Computed values

According to r2SCAN, a manganese dopant on an iron site in Ga<sub>2</sub>Co<sub>3</sub>Fe (space group No. 164) (16.7% Mn) has a density of states within about 0.4 eV of the Fermi level of 0.473 states/eV per atom, a spin polarisation near the Fermi level of -2.89 %, a net spin moment of the cell of 32.58 μB and a largest spin moment on one atom of 3.089 μB.
According to r2SCAN, a gold dopant on a zinc site in ZnNiIrBa (space group No. 160) (1 in 8) has a lattice constant a of 4.296 Å, a lattice constant c of 16.50 Å, a mean distance from the doped site to its 6 nearest neighbours of 2.614 Å and a change in volume per atom of 0.679 %.
According to HSE12+SOC, a (101)-oriented thorium nitride chloride surface (space group No. 129) (10.5 Å film) (remark: doubtful: it includes the strain energy of another functional's geometry) has a surface energy of 1.00 J/m2.
At the optB88-vdW level, a (11-20)-oriented ordered Hg<sub>0.25</sub>Zn<sub>0.75</sub>Se surface (space group No. 156) (4.1 Å film) shows a computed smallest direct gap of 2.566 eV.
At the r2SCAN+SOC level, Pt<sub>2</sub>YGe (space group No. 62) shows a formation energy of -1.08 eV/atom.
According to PBEsol, neutral antisite tellurium on the silver sublattice in SnCuAgTe<sub>3</sub> (space group No. 11) (24-atom cell) has a density of states within about 0.4 eV of the Fermi level of 0.454 states/eV per atom.
At the HSE06 level, a zirconium dopant on an yttrium site in Ga<sub>2</sub>Co<sub>2</sub>Y (space group No. 67) (1 in 6) shows a density of states within about 0.4 eV of the Fermi level of 0.423 states/eV per atom.
At the r2SCAN level, a neutral Hf vacancy (next to 12 Co, 3 Cr and 1 Hf) in Hf3CrCo8 (space group R3m) (36-atom cell) shows a density of states within about 0.4 eV of the Fermi level of 0.887 states/eV per atom, a spin polarisation near the Fermi level of -41.14 %, a net spin moment of the cell of 41.61 μB and a largest spin moment on one atom of 3.327 μB.
According to mBEEF, a titanium dopant on a hafnium site (site 3 of 5) in ZrHf<sub>5</sub>C<sub>3</sub>N<sub>3</sub> (space group No. 156) (1 in 15) has a density of states within about 0.4 eV of the Fermi level of 0.215 states/eV per atom.
At the r2SCAN level, a scandium dopant on a tantalum site in tantalum dioxide (space group No. 88) (1 in 8) shows a lattice constant a of 9.667 Å, a lattice constant c of 6.030 Å, a mean distance from the doped site to its 6 nearest neighbours of 2.116 Å and a change in volume per atom of 0.738 %.
At the HSE06 level, GaAg<sub>2</sub>Ca (space group No. 166) shows a density of states within about 0.2 eV of the Fermi level of 0.305 states/eV per atom and a mean Fermi velocity of 10.12 10⁵ m/s.
According to HSE06, a (100)-oriented ordered CdSe<sub>0.8</sub>Te<sub>0.2</sub> surface (space group No. 82) (19.5 Å film) has an ionization energy of 6.05 eV.